Formula  Symmetry  Case  Theory  Result
Pt-Ir-Al compound PtIrAl$_{2}$  Fm$\bar{3}$m, cubic  -  GAM  density of states within about 0.2 eV of the Fermi level 0.637 states/eV per atom; mean Fermi velocity 4.798 10⁵ m/s
Sr$_{2}$Ga$_{2}$O$_{5}$ (strontium gallium oxide)  C2/m, monoclinic  -  PET-OMat-S (machine-learned potential)  volume 14.1 Å³ per atom
Mn-Ni-Cu compound Mn$_{2}$Ni$_{3}$Cu  P4/mmm, tetragonal  in the unit cell of Mn$_{2}$Pd$_{3}$Cu  PBEsol+DMFT  calculated band gap 0.00 eV
V-Rh compound VRh$_{3}$  Pm$\bar{3}$m, cubic  uniaxial [001] strain of -2.4%  r²SCAN  lowest optical phonon at the zone centre (negative if imaginary) 127.6 cm⁻¹